DFT (PBE) predicts that a sheet of Sb2Se2Te has a lattice parameter a of 4.147 Å and a distance between the outermost atomic planes of 7.178 Å.
PBE0@PBE predicts that a neutral O interstitial in AlAsO4 in I-4 (30-atom cell) has a computed widest DOS gap near the Fermi level EF of 5.794 eV and a computed E_LUMO − E_HOMO of 5.794 eV.
HSE03 predicts that InB3P2Sb2 (11-20) in R3m, No. 160 (d_slab = 9.3 Å) has a computed energy band gap of 0.81 eV.
rev-vdW-DF2 gives TaW2N3 (11-20) in P-6m2, No. 187 (d_slab = 8.7 Å) a work function φ of 4.72 eV.